DFT results

3C-carborundum, Be_Si, 3C polytype, charge 0, spin 1, about C2v symmetry
functional: DD-PBE0 on HSE06 geometries
total net spin on beryllium atoms: 0.13 electrons
total net spin on carbon atoms: 1.77 electrons
total net spin on silicon atoms: 0.10 electrons